formula	symmetry	case	functional	remark	result
Ca2NbPt3Ge4 (calcium niobium platinum germanide)	P-4m2	neutral antisite Pt on the Ge sublattice (site 2 of 3), 30-atom supercell	r2SCAN meta-GGA	-	density of states within about 0.4 eV of the Fermi energy 0.481 states/eV per atom
Ca3RhZn3 intermetallic	P-1	-	r2SCAN meta-GGA	-	density of states within about 0.4 eV of the Fermi energy 0.561 states/eV per atom
Ti5W3C4	R3m	Hf substituting for W (site 3 of 3), 1 in 12	DFT (PBEsol)	doubtful: the average over energy may be far from the value at the Fermi level itself, and can even change the other way	density of states within about 0.4 eV of the Fermi energy 0.660 states/eV per atom
AlCoNiAg	Pmmm	-	HSE03	doubtful: it relaxed to a cell whose proportions differ from the given one's by over 8%	density of states within about 0.4 eV of the Fermi energy 0.340 states/eV per atom; spin polarization near the Fermi level -5.96 %; largest local magnetic moment (spin contribution) 1.962 μ_B
TiRhCuAl intermetallic	F-43m	Ga incorporated on the Al sublattice, 1 out of 8	r2SCAN meta-GGA	-	density of states within about 0.4 eV of the Fermi energy 0.656 states/eV per atom
Ni4AgIn intermetallic	F-43m	Pd incorporated on the Ag sublattice, 1 out of 4	HISS	not the ground state; doubtful	density of states within about 0.4 eV of the Fermi energy 0.558 states/eV per atom
CaY2Cu intermetallic	P4/mmm	neutral interstitial Y, 32-atom supercell	r2SCAN meta-GGA	-	density of states within about 0.4 eV of the Fermi energy 1.074 states/eV per atom
TaNi4Cu intermetallic	F-43m	Al incorporated on the Ni sublattice, 1 out of 16	r2SCAN meta-GGA	-	density of states within about 0.4 eV of the Fermi energy 0.670 states/eV per atom
V12MnAl3 intermetallic	Pmmm	neutral Al vacancy defect (site 1 of 2), 32-atom supercell	r2SCAN+rVV10	-	density of states within about 0.4 eV of the Fermi energy 1.128 states/eV per atom
Sc4ZnN3	P63/mmc	C substituting for N (site 2 of 2), 16.7% C	HSEsol	-	density of states within about 0.4 eV of the Fermi energy 0.269 states/eV per atom
Hf6FeSe2 (hafnium iron selenide)	P31m	-	DFT (PBEsol)	-	density of states within about 0.4 eV of the Fermi energy 0.668 states/eV per atom
TaSiC2	P-4m2	neutral C vacancy defect (next to 2 Si and 2 Ta), 32-atom supercell	DFT (PBEsol)	-	density of states within about 0.4 eV of the Fermi energy 0.333 states/eV per atom
Ta8Nb2MoW	I4/mmm	-	vdW-DF	-	density of states within about 0.4 eV of the Fermi energy 1.160 states/eV per atom
MgAg8In2	C2/m	-	r2SCAN meta-GGA	-	density of states within about 0.4 eV of the Fermi energy 0.269 states/eV per atom
LaNi4Au intermetallic	P-6m2	-	optB88-vdW	-	density of states within about 0.4 eV of the Fermi energy 1.067 states/eV per atom; spin polarization near the Fermi level -15.45 %; largest local magnetic moment (spin contribution) 0.159 μ_B
Ca2Cu3ZnGe4	P-4m2	neutral Ca-on-Cu antisite (4-fold site), 30-atom cell	HSE06 hybrid DFT	-	density of states within about 0.4 eV of the Fermi energy 0.266 states/eV per atom
BaPtGa3 intermetallic	I4mm	neutral Ga vacancy defect (4-fold site), 25-atom supercell	optB88-vdW	-	density of states within about 0.4 eV of the Fermi energy 0.517 states/eV per atom
Nb3V2N5	P-6m2	neutral V vacancy, 40-atom cell	r2SCAN meta-GGA	-	density of states within about 0.4 eV of the Fermi energy 0.267 states/eV per atom; spin polarization near the Fermi level 28.18 %; M_tot per cell 1.54 μ_B; largest local magnetic moment (spin contribution) 0.507 μ_B
NbMoPt2Al4	Pmm2	neutral Al vacancy (site 4 of 4), 32-atom cell	r2SCAN meta-GGA	-	density of states within about 0.4 eV of the Fermi energy 0.625 states/eV per atom
NaCd4As3 (sodium cadmium arsenide)	R-3m	Bi incorporated on the Cd sublattice (4-fold site), 1 out of 16	r2SCAN+D3(BJ)	-	density of states within about 0.4 eV of the Fermi energy 0.144 states/eV per atom
LuIrAl intermetallic	P-62m	-	DFT (PBEsol)	-	density of states within about 0.4 eV of the Fermi energy 0.594 states/eV per atom
Ag2SnSbTe4	P2/m	-	r2SCAN+SOC	-	density of states within about 0.4 eV of the Fermi energy 0.285 states/eV per atom
Ta4Nb4Pb intermetallic	Imm2	-	r2SCAN meta-GGA	doubtful: the cells may differ in a second way, such as a distortion that only some of them made, so their differences needn't come from the stated change	density of states within about 0.4 eV of the Fermi energy 0.865 states/eV per atom; energy relative to the composition-weighted average of Nb8Pb and Ta8Pb in their I4/mmm forms -6.717 meV/atom
PdCuSn	I4/mmm	-	SCAN	-	density of states within about 0.4 eV of the Fermi energy 0.355 states/eV per atom
Ca2Pd3Si (calcium palladium silicide)	R-3m	Ge incorporated on the Si sublattice, 25% Ge doping	MS1	-	density of states within about 0.4 eV of the Fermi energy 0.348 states/eV per atom
Y4Ni4Ga	C2/m	-	HSEsol	-	density of states within about 0.4 eV of the Fermi energy 0.616 states/eV per atom
FePd2Au intermetallic	P4/mmm	neutral O interstitial, 32-atom supercell	r2SCAN meta-GGA	-	density of states within about 0.4 eV of the Fermi energy 0.581 states/eV per atom; spin polarization near the Fermi level -56.97 %; M_tot per cell 30.9 μ_B; largest local magnetic moment (spin contribution) 3.305 μ_B
HfIn2	P4/mmm	Ge substituting for In, 1 in 16	r2SCAN+D3(BJ)-ATM+SOC	-	density of states within about 0.4 eV of the Fermi energy 0.631 states/eV per atom
Hf2TiPt9 intermetallic	P4/mmm	neutral Hf vacancy defect, 48-atom supercell	optPBE-vdW	-	density of states within about 0.4 eV of the Fermi energy 0.392 states/eV per atom
theta-TaN	P-6m2	As substituting for N, 1 in 18	r2SCAN+SOC	-	density of states within about 0.4 eV of the Fermi energy 0.042 states/eV per atom
Hf2ZrC3 (hafnium zirconium carbide)	C2/m	neutral Zr vacancy defect, 24-atom supercell	HSEsol	-	density of states within about 0.4 eV of the Fermi energy 0.271 states/eV per atom
MgZr2In5 intermetallic	Pbam	-	DFT (PBEsol)	-	density of states within about 0.4 eV of the Fermi energy 0.420 states/eV per atom